Simulation summary

silver iron tin sulfide (Ag2FeSnS4) [Fmm2, orthorhombic], -2% (001) biaxial strain
functional: HSEsol
largest spin moment on one atom: 3.401 μB